Simulation summary

When interstitial Cl in a-InGaZnO4 at a reduced density of 5.24 g/cm³ (site average) is calculated with HISS (remark: a learned potential made the glass; not checked against measurements; a lower hop is often missed; one hop doesn't show how mobile it is), the lowest single-hop barrier (charge -1, Cl moves to another place) is 0.69 eV.